3R delafossite CuO2Y, Ga-on-Cu substitution, 1 out of 13; DFT-PBEsol; ΔE_sub -0.12 eV
CdAl4As4Se (R3m), Ge substituting for As (site 1 of 4), 1 in 16; PET-OMat-S (machine-learned potential); ΔE_sub 1.63 eV